Calculated properties

| Crystal | Case | Method | Remark | Bond cleavage energy at 0 K [eV] |
|---|---|---|---|---|
| gas-phase dissociation ZnCl(NMe2) → Zn(NMe2) + Cl | - | r2SCAN-D4//ωB97X-D3(BJ) | not checked against measurements | 4.53 |
| gas-phase dissociation SiCl(NMe2) → Si(NMe2) + Cl | - | B2GP-PLYP-D3(BJ)//ωB97X-D3(BJ) | not checked against measurements | 4.45 |
| Nb(OH)2(g) dissociating to Nb(OH)(g) and OH(g) | - | r2SCAN-D4//ωB97X-D3(BJ) | not checked against measurements | 5.38 |
| the gas-phase dissociation OF2 → OF + F | - | r2SCAN-D4//ωB97X-D3(BJ) | not checked against measurements | 1.70 |
| reaction CH2FCF3(g) → CF3CH2(g) + F(g) | parent molecule: 1,1,1,2-tetrafluoroethane | CCSD(T)//ωB97X-D3(BJ) | not checked against measurements | 4.69 |
| Ta(CF3)Cl4(g) dissociating to TaCl4(g) and CF3(g) | - | B2GP-PLYP-D3(BJ)//ωB97X-D3(BJ) | not checked against measurements | 2.18 |
| the gas-phase dissociation CoS → Co + S | - | CCSD(T)//ωB97X-D3(BJ) | not checked against measurements | 3.82 |
| reaction CoCl(CO)(g) → Co(CO)(g) + Cl(g) | - | B2GP-PLYP-D3(BJ)//ωB97X-D3(BJ) | not checked against measurements | 4.90 |
| gas-phase dissociation AlMe2(OH2) → AlMe(OH2) + CH3 | - | CCSD(T)//ωB97X-D3(BJ) | not checked against measurements | 2.07 |
| gas-phase dissociation CuH(hfac) → CuH + hfac | hfac: hexafluoroacetylacetonato | B2GP-PLYP-D3(BJ)//ωB97X-D3(BJ) | not checked against measurements | 2.39 |
| reaction RhI3(g) → RhI2(g) + I(g) | - | r2SCAN-D4//ωB97X-D3(BJ) | not checked against measurements; includes a large, rough spin-orbit shift; a ground state's spin is unsure | 1.69 |
| bond breaking in a free WCl molecule to give neutral W and Cl atoms | - | PBE0-D3(BJ)//ωB97X-D3(BJ) | not checked against measurements; a ground state's spin is unsure | 4.18 |
| gas-phase dissociation Si2Me6 → SiMe3 + SiMe3 | - | r2SCAN-D4//ωB97X-D3(BJ) | not checked against measurements | 3.13 |
| separation of gas-phase Cu(CO) into neutral Cu and CO fragments | - | B2GP-PLYP-D3(BJ)//ωB97X-D3(BJ) | not checked against measurements | 0.45 |
| reaction AsO2Cl(g) → AsOCl(g) + O(g) | - | r2SCAN-D4//ωB97X-D3(BJ) | not checked against measurements | 2.95 |
| the gas-phase dissociation BMeF → BMe + F | - | B2GP-PLYP-D3(BJ)//ωB97X-D3(BJ) | not checked against measurements | 6.05 |
| gas-phase dissociation Sn(SiMe3)Cl3 → SnCl3 + SiMe3 | - | ωB97M-V//ωB97X-D3(BJ) | not checked against measurements | 3.18 |
| gas-phase dissociation GaCpMe2 → GaMe2 + Cp | - | ωB97M-V//ωB97X-D3(BJ) | not checked against measurements | 2.92 |
| reaction MoH6(g) → MoH5(g) + H(g) | - | CCSD(T)//ωB97X-D3(BJ) | not checked against measurements | 2.62 |
| gas-phase dissociation Si(OMe)2(OtBu) → Si(OMe)2 + OtBu | - | ωB97M-V//ωB97X-D3(BJ) | not checked against measurements | 2.71 |
| the gas-phase dissociation GeH2(CF3) → GeH2 + CF3 | - | ωB97M-V//ωB97X-D3(BJ) | not checked against measurements | 2.07 |
| reaction SiF3(SH)(g) → SiF2(SH)(g) + F(g) | - | PBE0-D3(BJ)//ωB97X-D3(BJ) | not checked against measurements | 6.58 |
| reaction Si(GeH3)F3(g) → Si(GeH3)F2(g) + F(g) | - | PBE0-D3(BJ)//ωB97X-D3(BJ) | not checked against measurements | 6.54 |
| reaction SnCl3(NCO)(g) → SnCl2(NCO)(g) + Cl(g) | - | r2SCAN-D4//ωB97X-D3(BJ) | not checked against measurements | 3.48 |